Computed values

Formula	Case	Theory	Remark	Binding energy referenced to interstitial fluorine 7.0 Å inside the silicon (positive when bound, Fermi level at the silicon valence band edge) [eV]	BE vs. interstitial F at depth 7.0 Å in Si (EF at Si midgap, positive = bound) [eV]	Binding energy Eb vs. F_i located 7.0 Å into the Si (EF at the Si CBM, positive = bound) [eV]
Si(001) surface covered with SiO2	Si dangling bond (backed by three Si, a model of the Pb1 centre) with added F near the interface, Si side of interface 2, d = 0.7 Å	r2SCAN meta-GGA	one site in one model; the site was built around H, so may be tight; a lower structure may be missing; not checked against measurements	2.62	3.00	2.99